Compound	Symmetry	System	Method	Result
orthorhombic ScPdAg₂	Pmmn	-	r2SCAN	electron occupation of the 3d subshell per scandium atom 1.8; occupied Sc 3d band center relative to the Fermi level -2.34 eV; electron occupation of the 4d subshell per palladium atom 9.4; occupied Pd 4d band center relative to the Fermi level -3.11 eV; electron occupation of the 4d subshell per silver atom 9.8; occupied Ag 4d band center relative to the Fermi level -5.16 eV
orthorhombic Ta₃O₇F	Cmmm	-	r2SCAN	electron effective mass along the c axis 0.26 m0; me* along a 0.87 m0; conduction-band effective mass along b 1.0 m0
tetragonal Zr₂AgSn	P4/mmm	-	r2SCAN	average Zr Bader charge 1.02 e; average Ag Bader charge -0.98 e; average Sn Bader charge -1.06 e
orthorhombic K₂AgCdCl₅	Cmc2₁	-	r²SCAN+rVV10	formation energy relative to the convex hull 18 meV per atom; energy of cohesion 3.09 eV/atom; theoretical density 3.45 g cm⁻³
tetragonal Cu₂TiSb	P4/mmm	-	r2SCAN	modulus of elasticity in shear 63.3 GPa; Young's modulus (Y) 163 GPa; lateral contraction ratio ν 0.29; theoretical density 8.05 g cm⁻³; hydrostatic bulk modulus 128 GPa; elastic anisotropy (universal index) 0.12
hexagonal La₂Ir₇Al₁₂	P-6	-	r2SCAN	dNN(Ir–Al) 2.45 angstrom; dNN(La–Al) 3.13 angstrom
orthorhombic silver(I) nitrate	P2₁2₁2	-	r2SCAN	electron effective mass along the c axis 1.6 m0; me* along a 2.8 m0; conduction-band effective mass along b 4.0 m0
cubic MgRhPtAl	F-43m	-	r2SCAN	interband ε2 at 0.5 eV 40; interband ε2 at 0.75 eV 27; interband ε2 at 1 eV 22; interband ε2 at 1.25 eV 20; interband ε2 at 1.5 eV 19; interband ε2 at 2 eV 16
cubic TiVMoIr	F-43m	-	r2SCAN	DOS at EF 0.26 per eV per atom
cubic SrEuTcH₆	F-43m	-	HSE06	calculated Eg 1.2 eV
NiCu3Al6	P3m1	-	r2SCAN	E_f -0.3 eV/atom
orthorhombic Sr₂Rh₃Sn₄	Fmmm	Mössbauer hyperfine parameters of 119Sn	r2SCAN	isomer shift (IS) at the Sn site relative to CaSnO₃ or SnO₂ 2.10 mm/s; quadrupolar splitting for Sn 1.32 mm/s; electric field gradient (EFG) Vzz at tin nuclei -15.8 ×10²¹ V/m²; (Vxx − Vyy)/Vzz at the Sn site 0.25